First-principles data

* amorphous SiO2 with 1.4 × 10¹⁴ free OH groups/cm², etch step (*O)3Si(OH) + HCl(g) → (*O)3SiCl + H2O(g) (HCl replacing OH), at the Si that starts bonded to O at 1.62, O at 1.64, O at 1.64 and O at 1.66 Å, whose 1.62 Å bond breaks, 1.45 nm² cell: transition-state theory on r2SCAN+rVV10 (remark: this method missed its lab check on barriers; one patch of a glass that a learned potential made; one site of one small amorphous model; other bonds change too; the surface is metastable, as it has a lower form) common logarithm of the rate coefficient in s⁻¹ for crossing the barrier from the adsorbed state at 25 °C -9.8, common logarithm of the rate coefficient in s⁻¹ for crossing the barrier from the adsorbed state at 250 °C -0.4, common logarithm of the rate coefficient in s⁻¹ for crossing the barrier from the adsorbed state at 600 °C 4.5
* CaMgSi2O6 (amorphous), reaction Ca-O + H2 → Ca-H + H-O of one molecule with one Ca-O bond, at one 2.33 Å bond picked as typical, with the attacked Ca bonded to 8 O, and the leaving O to 1 Si, 1 Mg and 2 Ca at angles of 84°, 91° and 140° to the bond: transition-state theory on r2SCAN+rVV10 (remark: not checked against measurements; a learned potential made the glass; other bonds change too; may be several orders of magnitude too high; the search is unsure in glasses with a metal; includes the molecule's move from another atom, where it may react more easily; rough, as the saddle's unstable mode wasn't resolved; no tunnelling or back reaction) intrinsic rate constant at 25 °C with the molecule in place at the bond (log10 of the value in s⁻¹) -12.2
* Mn on the Ni site at the Σ11 (113)[1-10] symmetric tilt grain boundary in fluorite NiSi2, one solute atom per 0.72 nm²: RPBE (remark: not checked against measurements; the cut leaves faces that lie above the crystal's plain ones) Rice-Wang change in work of separation per solute atom, solute left in its as-cleaved position (negative if embrittling) 0.72 eV
* monoclinic ZrO2 [P21/c], Hf on Zr's site next to Si on Zr's site, charge -1, spin 1/2, about C1 symmetry: DFT-HSE06 total hafnium spin population 0.01 electrons, total oxygen spin population 0.34 electrons, total silicon spin population 0.61 electrons, total zirconium spin population 0.04 electrons
* a-In2O3, O atom (of a hydroxyl; neighbours In at 2.21 Å (which has 6 O), In at 2.24 Å (6 O), In at 2.25 Å (6 O); H at 0.969 Å; 0.97 Å from the defect) at two interstitial H from a split H2 (charge 0; as one H on metal and a hydroxyl; the metals nearest to either H are In at 1.7 Å, In at 2.7 Å, In at 2.8 Å, In at 2.9 Å and In at 3.2 Å): r2SCAN ΔSCF (remark: a learned potential made the glass; includes a lasting rearrangement of the glass) O 1s core-level binding energy shift relative to the O average in the defect-free film 1.90 eV
* alpha-gallium nitride, complex of a substitutional Cd impurity at the Ga site and a substitutional As impurity at the N site, charge 0, spin 1/2, about Cs symmetry, nucleus: Ga with 3 N at 1.92 to 1.94 Å and 1 As at 2.27 Å, 2.27 Å from the atom with the most spin, mean of 2 alike: DFT-HSE06 C_Q(⁶⁹Ga) 13.9 MHz, electric field gradient asymmetry parameter 0.53, N↑ − N↓ in the atom's Voronoi cell 0.010 electrons, local s-channel spin population (PAW-sphere projection) -0.003 electrons, PAW-sphere p spin population of the atom -0.002 electrons, d-orbital spin population in the atom's PAW sphere 0.006 electrons
* Ir/Ni(100), single adatom at a close-packed step: RPBE (remark: the adatom is metastable, as it's lower once it enters or rearranges the surface) distance to the nearest Ni atom at the step's foot 2.43 Å, adatom Bader charge at the step's foot -0.38 e, Hirshfeld local magnetic moment magnitude at the bottom of the step 1.31 μ_B
* silicon (Si) [Fd-3m, No. 227], substitutional Pt on the Si site at the 90° Shockley partial dislocation, Burgers vector 1/6⟨112⟩, line along ⟨110⟩, glide plane (111), core structure: glide set, with the single-period reconstruction, one defect per 15.4 Å of line: dielectric-dependent r2SCAN hybrid on r2SCAN geometries (remark: the same calculation in r2SCAN missed its lab check) E_b to the dislocation (q = 0, E_b > 0 attractive) 1.61 eV
* gaseous Ir(iPr-amd), name: (N,N'-diisopropylacetamidinato)iridium: binary-encounter-Bethe (BEB) theory on G0W0 levels//ωB97X-D3(BJ) (remark: not checked against measurements) electron collisional ionisation rate coefficient in a Maxwellian plasma with kT_e = 2 eV 4.7e-15 m³/s, electron collisional ionisation rate coefficient in a Maxwellian plasma with kT_e = 3 eV 2e-14 m³/s, electron collisional ionisation rate coefficient in a Maxwellian plasma with kT_e = 5 eV 8.4e-14 m³/s, electron collisional ionisation rate coefficient in a Maxwellian plasma with kT_e = 10 eV 3.3e-13 m³/s
* a-InGaZnO (In:Ga:Zn = 1:4:1), metal with a share of the trapped electrons at interstitial H (charge -1; with two electrons trapped on metals): LAK ΔSCF on r2SCAN geometries (remark: not checked against measurements; a learned potential made the glass; without the cell's charged background, about 0.2 eV higher per unit of positive charge; some sites may ionize in a larger cell; some sites aren't minima in HSE06; most sites include a lasting rearrangement of the glass; most sites are probably less stable than at charge +1) In 3d BE shift vs. the defect-free film's In mean (average of 33 In sites) -0.50 eV, lower end of the range of In 3d binding-energy shifts ΔE_b at 33 In sites (zero at the In mean of the film without defects) -0.89 eV, XPS binding-energy shift of In 3d from the indium average in the defect-free film (highest value among 33 sites where the probed atom is In) -0.02 eV, site-averaged In 3d CLS in 3-fold oxygen coordination (9 sites, site BE minus mean In BE in the defect-free film) -0.43 eV, site-averaged In 3d CLS in 4-fold oxygen coordination (16 sites, site BE minus mean In BE in the defect-free film) -0.51 eV, site-averaged In 3d CLS in 5-fold oxygen coordination (8 sites, site BE minus mean In BE in the defect-free film) -0.54 eV
* MoO2Cl2 at the H-terminated 4H-SiC(000-1) surface, one H atom per topmost C, coverage 1.02 per nm², intact: RPBE-D3//r2SCAN+rVV10 (remark: not checked against measurements; the gap nearly closes, so it's sensitive to the cell and method) E_slab+ads − E_slab − E_ads,free -0.49 eV
* RuO2 [P42/mnm], rutile-type structure, in tension along [100], other stresses relaxed: DFT-r2SCAN (remark: run without spin, though a magnetic state lies lower at the highest stress) [010] lateral strain at a longitudinal tensile strain of 1% -0.8 %, [010] lateral strain at a longitudinal tensile strain of 2.5% -2.0 %, [010] lateral strain at a longitudinal tensile strain of 5% -4.1 %, [010] lateral strain at a longitudinal tensile strain of 7.5% -6.0 %, [010] lateral strain at a longitudinal tensile strain of 10% -7.8 %, [010] lateral strain at a longitudinal tensile strain of 12.5% -9.5 %